When the (0 1 0) surface of orthorhombic intermetallic Cr5Al (Cmmm) (12.1 Å film) is calculated with optB86b-vdW (remark: doubtful: it includes the strain energy of another functional's geometry), the surface formation energy is 3.44 J/m2. When a nanosheet of tetragonal copper molybdenum selenide Cu2MoSe4 (I-42m) (3 layers) is calculated with HSE12s, the IP is 5.97 eV. When neutral antisite Nb on the Al sublattice (site 3 of 3) in orthorhombic intermetallic NbCo6Al5 (Cmmm) (36-atom cell) is calculated with PBEsol, the mean outward relaxation of the nearest neighbours around the defect is 0.018 angstrom and the largest host-atom relaxation distance is 0.030 angstrom. We ran HSE06 on the (11-20) surface of TiTaCN (R3m) (7.7 Å film) and found that its E_vac − EF is 3.53 eV. We ran PBEsol on tetragonal CdHgSe4Si (I-4) and found that its calculated electronic band gap is 1.06 eV. We ran PBEsol on tetragonal intermetallic La5Ag2Sn (I4/mcm) and found that its density of electronic states g(E) within roughly 0.4 eV on either side of the Fermi level is 1.336 states/eV per atom. We ran SevenNet-l3i5 (machine-learned potential) on triclinic Cu2Ir2OS5 (P1) (remark: doubtful: the cell and its end members may not have kept one structure) and found that its energy of mixing ΔE_mix (reference states: IrCuO3 and IrCuS3, both in space group C2/m) is 84.61 meV atom⁻¹. When Hf on the Zr site in tetragonal intermetallic Zr2FePt9 (P4/mmm) (1 in 4) is calculated with PBEsol (remark: not the ground state), the energy of substitution is -0.13 eV. We ran r2SCAN on the (1 1 0) surface of tetragonal intermetallic Ni2AgAl3 (P4/mmm) (10.2 Å film) and found that its E_vac − EF is 4.72 eV. We ran r2SCAN+rVV10 on a nanosheet of manganese palladium oxide MnPdO4 and found that its IP is 8.21 eV. When Sr2PtI (P21/m) is calculated with TM (remark: doubtful: it includes the strain energy of another functional's geometry), the heat of formation is -1.11 eV/atom. We ran r2SCAN+rVV10 on Rh on the Fe site in orthorhombic C4FeK2O4 (Fddd) (1 in 4) and found that its energy of substitution is 2.64 eV.